Crystal & Symmetry & System & Method & Remark & Maximum zone-center phonon frequency (no LO-TO splitting) [cm-1] \\
\hline
TiNiCuAl & F-43m & at 4 GPa & DFT (PBEsol) & without LO-TO splitting & 325 \\
Al$_2$MgBa$_2$As$_4$ & C2/m & - & DFT (PBEsol) & without LO-TO splitting & 379 \\
Ga$_5$AgTa$_2$ & P4/mmm & - & SevenNet-0 (machine-learned potential) & without LO-TO splitting & 183 \\
AgNaF$_2$ & P2$_1$/m & +2% [100] uniaxial strain, lateral dimensions fixed & DFT (PBEsol) & without LO-TO splitting & 293 \\